Computed values

Within DFT (PBE), a 2D form of HfSe2 is found to have an EA of 4.94 eV. Within HSE06+SOC, a sheet of SnSSe (remark: doubtful) is found to have an EA of 5.29 eV. Within DFT (PBEsol), a 2D form of CdTeMoO6 is found to have an EA of 4.81 eV. A 2D form of ZrSnSe4 (in-plane εxx = εyy = -1.5%) was studied in hybrid DFT (HSE06), where its EA equals 6.03 eV. A sheet of GeP was studied in rev-vdW-DF2, where its EA equals 4.13 eV. Within DFT (r2SCAN), a 2D form of Cu2WS4 (in-plane εxx = εyy = +4%) is found to have an EA of 4.28 eV. Within PBE0@PBE, a sheet of Pb2SSe (remark: doubtful) is found to have an EA of 2.52 eV. Within HSE06@PBE, a 2D form of ordered Cd0.25Mg0.75O (remark: doubtful) is found to have an EA of 2.87 eV. Within HSE06@PBE, a 2D form of ordered Sn0.5Si0.5SSe (remark: doubtful) is found to have an EA of 5.26 eV. A 2D form of Bi3SbTe6 (in-plane εxx = εyy = -2.4%) was studied in DFT (r2SCAN), where its EA equals 3.78 eV. A sheet of FePTe3 (+4% uniaxial strain in its plane, at right angles to a shortest lattice vector, other dimensions held) was studied in DFT (LDA), where its EA equals 4.95 eV. A 2D form of PbFI (in-plane εxx = εyy = -1.5%) was studied in DFT (PBEsol), where its EA equals 4.12 eV. A 2D form of Sb2Ge2S5 was studied in DFT (r2SCAN), where its EA equals 4.84 eV. A sheet of Sb2S3 was studied in DFT (PBE), where its EA equals 5.19 eV. A 2D form of ordered W0.5Mo0.5Te2 (εyy = +1.5%, other strain components zero, y in-plane and ⊥ shortest lattice vector) was studied in DFT (PBE), where its EA equals 3.68 eV. A 2D form of CaCl2 (εyy = +3%, other strain components zero, y in-plane and ⊥ shortest lattice vector) was studied in DFT (LDA), where its EA equals 2.59 eV. A 2D form of GeTe was studied in DFT (PBEsol), where its EA equals 3.46 eV. Within DFT (PBEsol), a 2D form of ordered W0.75Mo0.25Se2 is found to have an EA of 3.61 eV. A 2D form of BiAsS3 was studied in PBE+D3(BJ), where its EA equals 4.45 eV. A 2D form of InSe was studied in HSE06@PBE, where its EA equals 4.34 eV. Within DFT (PBE), a 2D form of ordered W0.5Mo0.5S2 (in-plane εxx = εyy = +1%) is found to have an EA of 4.25 eV. Within PBEsol+D3(BJ), a 2D form of Bi2InSbSe6 (remark: doubtful) is found to have an EA of 5.02 eV. Within DFT (PBE), a sheet of CdMnCl4 is found to have an EA of 4.22 eV. Within hybrid DFT (HSE06), a 2D form of HfSnSeS3 (εyy = +1.6%, other strain components zero, y in-plane and ⊥ shortest lattice vector) is found to have an EA of 6.11 eV.